Computed values

At the r2SCAN level, a neutral S interstitial in monoclinic Sc₆S₅ (#12) (33-atom supercell) shows a largest displacement magnitude among host-lattice atoms of 0.023 Å.
According to r2SCAN, monoclinic RbZnI₃ (#12) has an a-axis lattice constant of 13.41 Å, a unit-cell edge length b of 10.79 Å and a lattice parameter c of 5.931 Å.
At the HSE06 level, a neutral Te vacancy (site 2 of 2) in Y8As3Te4Se (R-3m) (32-atom cell, from the pure elements) (remark: doubtful: it includes the strain energy of another functional's geometry) shows a formation energy E_f of 3.87 eV.
At the PBEsol level, a (110) film of FeSi2 (about 8 Å thick, with Mn for the outermost Fe) (remark: doubtful) shows a magnetization M of 0.29 μB per atom.